Simulation summary

[HSE06 hybrid DFT] (100) TiSiC2 surface (space group P-4m2), 14.3 Å thick film: computed E_gap = 1.23 eV